Calculated properties

crystal; symmetry; system; functional; remark; result
CsNa8B21O36; I-4; Mg on Na's site, site 8g at 0.1 0.39 0.95; DD-RSH-CAM; further charges may be stable; "E(+1/−1) - E_VBM 8.43 eV; E_CBM - E(+1/−1) 1.21 eV"
TlTaS3; Pnma, orthorhombic; Ta_i defect, defect formation energy minimized over growth conditions; r2SCAN with HSE06 band edges; further charges may be stable; ΔHf (EF = E_VBM + Eg/2) 0.07 eV